Simulation summary

With DFT-HSE06, we obtain for a slab model of the (110) surface of Cu1 Hf1 Ti1 (about 11 Å thick, with Au for the outermost Cu) (remark: doubtful) a work function of 4.02 eV. Calculations on a neutral vacant Hf site (VHf) in a sheet of Hf1 S2 Te2 Zr1 (36-atom cell) with DFT-HSE06 (remark: doubtful: the run may have ended in a false, metastable or unconverged electronic or spin state) yield a theoretical HOMO-LUMO gap of 0.000 eV. Calculations on Mn2 Ni4 Zn3 (C2/m) with HISS yield a net magnetization of 1.09 Bohr magnetons per atom. Calculations on a (100)-oriented At1 Ba1 H1 surface (P4/nmm) (9.4 Å film) with DFT-HSE06 yield an electron affinity χ of 1.44 eV. With DFT-r2SCAN, we obtain for the (110) surface of Ge (P42/mnm) (9.2 Å film, hydrogen-capped) a theoretical energy gap of 1.80 eV. Calculations on Al1 Hf5 Sn2 (C2/c) with HISS yield a DOS within ~0.4 eV of EF of 0.586 states/eV per atom. With DFT-PBEsol, we obtain for a (100)-oriented Al4 Fe1 Ge2 Sc2 surface (I4/mmm) (4.0 Å film) a DOS within ~0.2 eV of EF of 0.630 states/eV per atom, a spin polarization P close to the Fermi level of 4.59 % and a highest spin moment of any atom of 1.436 μB. With DFT-PBEsol, we obtain for ilmenite NiTiO3 (R-3) (remark: not the ground state) a highest spin moment of any atom of 1.506 μB. In the lab, NiTiO3 (R-3) shows an ordered moment of 2.3 μB (for Ni, neutron diffraction). Calculations on a (110)-oriented F8 Ni1 Y2 surface (C2/m) (5.5 Å film) with HSE03 yield an electron affinity χ of 1.82 eV. With N12-SX, we obtain for a (001)-oriented Ca1 O5 Sr4 surface (I4/m) (10.1 Å film) a theoretical direct gap Eg,dir of 3.293 eV. With DFT-HSE06, we obtain for Al2 As1 Ga2 P3 (P3m1) a theoretical direct gap Eg,dir of 2.207 eV. With DFT-PBEsol, we obtain for a (001)-oriented Bi1 Ir1 Te1 surface (P2_13) (9.8 Å film) (remark: doubtful) a work function of 4.54 eV. Calculations on Re on the As site (ReAs) in Ag3 As1 S4 (Pmn2_1) (1 in 4) with DD-r²SCANH yield a theoretical widest band gap in the vicinity of the Fermi level of 1.259 eV, a theoretical HOMO-LUMO gap of 1.259 eV, a net magnetic moment of the simulation cell (spin only) of 2 μB and a highest spin moment of any atom of 1.024 μB. Calculations on Na2CdSnSe4 (I-42m) with DFT-HSE06 yield an a of 7.733 Å, a c-axis length of 6.881 Å, a ρ of 4.787 g/cm^3, a mean distance to the closest neighbouring atom of 2.736 Å and an average distance from Cd to its 4 nearest neighbors of 2.708 Å. Calculations on a (110)-oriented Co1 Pd1 V2 surface (P4/mmm) (7.4 Å film) with HSE12s yield a DOS within ~0.2 eV of EF of 0.633 states/eV per atom. With mBEEF, we obtain for 1T-PdTe2 a DOS within ~0.4 eV of EF of 0.446 states/eV per atom. Calculations on a neutral vacant Si site (VSi) (site 2 of 6) in C1 Si6 Sn1 (P3m1) (32-atom cell, from the pure elements) with PET-MAD-S 1.6 (machine-learned potential) yield a formation energy of 3.34 eV. With MACE-MPA-0 (machine-learned potential), we obtain for the (100) surface of Ni3Si (I4/mmm) (5.2 Å film) an E_surf of 2.43 J m-2. Calculations on a (11-20)-oriented Ca2 Cl1 N1 surface (P6_3/mmc) (9.0 Å film) with DFT-r2SCAN yield an ionization energy of 3.14 eV. With r²SCAN+rVV10, we obtain for the (100) surface of ScNbSi (P4/nmm) (5.8 Å film) (remark: doubtful) a DOS within ~0.2 eV of EF of 1.137 states/eV per atom. With DFT-r2SCAN, we obtain for a neutral vacant Hf site (VHf) in C1 Hf1 S1 Zr1 (P6_3mc) (32-atom cell) a DOS within ~0.4 eV of EF of 0.241 states/eV per atom. With r²SCAN50, we obtain for SrTa2V2O11 (Cm) a theoretical widest band gap in the vicinity of the Fermi level of 7.591 eV and a theoretical HOMO-LUMO gap of 7.591 eV. Calculations on Al1 Ga3 Ge4 Se4 (Pm) with TASK yield an electron band mass of 0.21 m_0. With DFT-PBEsol, we obtain for In2 Nb1 O8 Ta1 (P2) a K0 of 178 GPa. Calculations on Mg2Y6C (C2/m) with DFT-PBEsol yield a volume per atom of 26.5 A^3/atom. With PET-OMat-S (machine-learned potential), we obtain for the (010) surface of V3W3Cr2 (Immm) (6.4 Å film) an E_surf of 2.98 J m-2. Calculations on N on the S site (NS) (next to 1 Hf and 2 Sn) in Hf2 Nb1 S8 Sn1 (P2/m) (1 in 16) with optB88-vdW yield a DOS within ~0.4 eV of EF of 0.206 states/eV per atom. Calculations on Hf3Ti2Sb3 (P63/mcm) with rMS-RPBEl yield a DOS within ~0.4 eV of EF of 0.818 states/eV per atom. With DFT-HSE06, we obtain for cubic perovskite AgNbO3 an a of 3.950 Å, a ρ of 6.701 g/cm^3, a mean distance to the closest neighbouring atom of 2.139 Å and an average distance from Nb to its 6 nearest neighbors of 1.975 Å. When it is measured, a = 3.96 Å (cubic Pm-3m, 903 K). When AgNbO3 (perovskite type) is measured, the density is 6.782 g/cm³ (X-ray cell volume). With rev-vdW-DF2, we obtain for a (110)-oriented C3 Hf2 Mo2 surface (C2/m) (9.0 Å film) a DOS within ~0.2 eV of EF of 0.485 states/eV per atom. With PBEsol+DMFT, we obtain for Sc on the Hf site (ScHf) (3-fold site) in C3 Cr2 Hf2 (R3m) (25% Sc) a highest long-lived on-site d-electron moment in the paramagnetic (PM) phase of 0.749 μB and a largest instantaneous d-shell moment m_inst of 2.035 μB. Calculations on a (110)-oriented Mg2 Nb1 Pd3 surface (P4/mmm) (6.2 Å film) with DFT (LDA) yield a DOS within ~0.2 eV of EF of 0.578 states/eV per atom.